Simulation summary

Crystal & Symmetry & System & Method & Result \\
\hline
galena (PbS) & Fm-3m & gap: HSE06, wavelength: 248, thickness: 500 & r²SCAN with independent particles and HSE06's gap, where absorption reaches 1 per μm & optical absorption edge taken at α = 1 μm⁻¹ 1.03 eV \\
Sc2ZrN2 & Immm & - & r2SCAN & highest Γ-point phonon frequency without LO–TO splitting 517 cm⁻¹; lowest optic-mode frequency ω_opt,min 189 cm⁻¹; rms vibrational wavenumber 345 cm⁻¹ \\
tetragonal BeSnTe4Tl2 & I-42m & - & r²SCAN+rVV10 & ρ_calc 7.08 g/cm3; signed distance to the hull of all other phases (positive above) 28 meV per atom; crystal binding energy relative to isolated atoms 3.08 eV/atom \\
cubic P2Pd6Sr & Pa-3 & - & r2SCAN & ρ_calc 8.52 g/cm3; signed distance to the hull of all other phases (positive above) -34 meV per atom; crystal binding energy relative to isolated atoms 4.42 eV/atom; DOS at the Fermi level 0.37 per eV per atom \\